r²SCAN+rVV10 run on orthorhombic Ag₄Se (space group Pmn2₁, no. 31) finished: calculated band gap = 0.00 eV
r²SCAN+U run on FeAlRh2O6 (space group Cm) finished: stabilisation energy of spiral magnetic order with respect to the lowest-energy collinear order = 0.0 meV per magnetic atom, angle away from parallel or antiparallel alignment for the spiral's nearest rotating spins = 0.00 deg, twist rate of the spin spiral = 0 ° per nm
HSE06+D3 run on monoclinic Ag₂CoS₃Zn (space group Cc, no. 9) finished: calculated band gap = 2.19 eV
r²SCAN+DMFT at 600 K with a fixed double counting, paramagnetic run on cubic Co₃Fe₅ (space group Im3̄m, no. 229), double counting: fixed, bands: r2scan, kelvin: 600 finished: paramagnetic DMFT band gap = 0.0 eV, maximum persistent local moment μ_loc (one Cartesian component, paramagnetic DMFT) = 2.23 Bohr magnetons, maximum DMFT instantaneous local moment √⟨m_z²⟩ = 2.57 Bohr magnetons
r²SCAN+U run on monoclinic HfO₅Ti₂ (space group C2/c, no. 15) finished: calculated direct band gap = 1.19 eV
r²SCAN+U run on orthorhombic F₂O₄Ru₂V (space group Pnnm, no. 58) finished: D_calc = 5.98 g/cm³, total density of states (TDOS) at E_F = 0.186 per eV per atom
r²SCAN+U run on trigonal Fe₃GaO₉Sc₂ (space group P3̄c1, no. 165), (112̄0) face finished: γ_surf = 1.18 J/m2
r²SCAN run on triclinic CaCoCrSe₆V (space group P1, no. 1) finished: V/N = 20.9 Å³/atom